{"formula": "LaAu", "sg": "Cmcm", "case": "-1% biaxial strain in the (001) plane", "xc": "PBEsol", "lowest zone-centre optic mode frequency (negative when imaginary) [cm^-1]": 61.61}